DFT results

Crystal, Space group, Theory, Result
Sc5NbZn4, P4/mmm, DFT-r2SCAN, mean atomic volume 19 A^3/atom
ZnAgTl2F6, I4/mmm, DFT-r2SCAN, net spin moment 0.0 μB per atom
MnAu12In3, P4/mmm, DFT-r2SCAN, largest spin magnetic moment in an atom-centered sphere 4.38 Bohr magnetons
Ir2SrSb2, P2_1/m, DFT-r2SCAN, "absorption cross section per particle volume (C_abs/V) for a small sphere immersed in water, 400 to 700 nm 25 μm²/μm³; absorption cross section per particle volume (C_abs/V) for a small sphere immersed in water, 700 to 1350 nm 5.9 μm²/μm³"
Al2GaZn, P4/mmm, DFT-r2SCAN, 3p orbital population per Al atom (occupied states) 2.3; Al 3p-band center vs. EF (occupied states) -4.63 eV
PbAg3Cl8, Cm, r2SCAN+rVV10, net μ_spin (SOC) 2.04 μB per formula unit
Ba5V5O14, C2, r2SCAN+U, Pugh's ductility index (B/G) 2.09; longitudinal sound velocity 5.55 km s⁻¹; transverse sound velocity 3.00 km s⁻¹; mean sound velocity vm 3.34 km s⁻¹; θD 409 K; amorphous limit of the lattice thermal conductivity 1.1 W/m-K
C7H6CuN5, P21, r2SCAN+rVV10, mean Cu Bader volume 13.5 Å³; mean C Bader volume 10.3 Å³; mean N Bader volume 12.4 Å³; mean H Bader volume 6.3 Å³
InIrLa3, P2_1/m, DFT-r2SCAN, imaginary part of the dielectric constant due to interband transitions at 0.5 eV 49; imaginary part of the dielectric constant due to interband transitions at 0.75 eV 41; imaginary part of the dielectric constant due to interband transitions at 1 eV 36; imaginary part of the dielectric constant due to interband transitions at 1.25 eV 27; imaginary part of the dielectric constant due to interband transitions at 1.5 eV 23; imaginary part of the dielectric constant due to interband transitions at 2 eV 20
Ru2NpGd, P4/mmm, DFT-r2SCAN, electronic density of states at the Fermi level N(EF) 0.85 per eV per atom
La4PTeSe2, P2/m, r2SCAN+rVV10, shear modulus μ 37.7 GPa; tensile modulus 96.1 GPa; Poisson coefficient 0.27; D_calc 6.15 g/cm3; K 70.7 GPa; universal anisotropy factor AU 2.0
ZrLa2Se5, Pnma, DFT-r2SCAN, r2SCAN band gap before spin-orbit correction 1.10 eV